Simulation summary

crystal, space group, system, measured, theory, remark, result
MgSr₃C₈, Cm, -, -, r2SCAN+D4, -, electron effective mass m* 0.60 m_e
CoVGe (100), Pnma, 11.9 Å film, -, r2SCAN+rVV10, -, mean density of states in a window of roughly ±0.2 eV centred on E_F 0.597 states/eV per atom
Al₆Ni₂CoRu₃, I4/mmm, "neutral aluminum vacancy (14-fold site), 24-atom cell, from the pure elements", -, MACE-MPA-0 (machine-learned potential), -, formation energy E_f 3.3 eV
SrInBi2, P4/mmm, -, -, GGA-PBEsol, -, mean density of states in a window of roughly ±0.4 eV centred on E_F 0.468 states/eV per atom
CuAg₈, P3̄m1, "neutral native copper interstitial, 36-atom cell, Ag-rich", -, WC, doubtful: it includes the strain energy of another functional's geometry, formation energy E_f 1.0 eV
W₂N₃, -, "carbon substitutional on nitrogen (3-fold site) in a sheet, 1 in 21", -, HSE, doubtful: the cell isn't fully relaxed, substitution energy E_sub 2.3 eV
Zr₃Ba₂O₈ (110), C2/m, 11.5 Å film, -, r2SCAN+rVV10, -, surface formation energy 1.0 J/m2
Ru₂LaGe₂, I4/mmm, -, -, HSE, -, calculated energy gap 0.0 eV
GaAu₂BaGe, I4̄m2, -, -, GGA-PBEsol, -, bulk modulus B_0 75 GPa
Pt₂Ru₅, Immm, -, -, vdW-DF, -, mean density of states in a window of roughly ±0.2 eV centred on E_F 1.065 states/eV per atom
NiPt7Cu, Imm2, -, -, EAM (force field), -, V/N 14 Å^3/atom
GaPt₉Mg₂, P4/mmm, "neutral platinum vacancy (site 1 of 4), 24-atom cell", -, GGA-PBEsol, -, mean density of states in a window of roughly ±0.4 eV centred on E_F 0.746 states/eV per atom
K3HfTa2O9, P-3m1, "Ru substituting for Ta, 1 in 6", -, r²SCAN, -, a 5.702 Å; c-axis length 6.987 Å; average distance from the dopant site to its 6 nearest neighbors 1.866 Å; change in average atomic volume -0.912 %
CdO (111), Pm3̄n, 3.6 Å film, "CdO (Fm-3m): mean surface energy 0.5 J/m² (rough surface enthalpy from heat of dissolution of powder, heat of solution calorimetry)", GGA-PBEsol, -, surface formation energy 0.5 J/m2
LaCO (010), C2/m, 5.9 Å film, -, r²SCAN, doubtful: it includes the strain energy of another functional's geometry, surface formation energy 0.9 J/m2
Cd₅ZnBa₅, Amm2, -, -, PET-OMat-S (machine-learned potential), -, bulk modulus B_0 20 GPa
Ti3Ru3Ir2PtSn3, Imm2, -, -, MACE-MPA-0 (machine-learned potential), -, V/N 16 Å^3/atom
NaSbS₂, -, "slab model of the (001) surface, about 11 Å thick", -, GGA-PBEsol, -, calculated energy gap 0.4 eV
Sn₃Ge₄S₃Te₄, Cm, "arsenic substitutional on tellurium (site 1 of 4), 8.33% As", -, r²SCAN, -, calculated largest energy gap near the Fermi level 0.409 eV; calculated energy of the lowest unoccupied state relative to the highest occupied state 0.000 eV
In₂Pd₃La, P6₃/mmc, "cadmium substitutional on indium, 25% Cd", -, optB88-vdW, -, mean density of states in a window of roughly ±0.4 eV centred on E_F 0.530 states/eV per atom
Mo2V2S5Se3, Pm, "Nb substituting for V (next to 1 S and 5 Se), 1 in 4", -, GGA-PBEsol, doubtful: it includes the strain energy of another functional's geometry, substitution energy E_sub -0.2 eV
IrMnBaAs₂, I4̄m2, -, -, r²SCAN, not the ground state, mean density of states in a window of roughly ±0.4 eV centred on E_F 0.585 states/eV per atom; degree of spin polarisation around E_F 31.05 %; largest on-site spin moment 3.620 Bohr magnetons
W2RuNi, I4/mmm, -, -, MACE-MPA-0 (machine-learned potential), without LO-TO splitting, highest optical phonon frequency at Γ 209 cm^-1
Nb4Pt, Fmmm, "(100) surface, 3.4 Å film", -, WC, -, work function 3.4 eV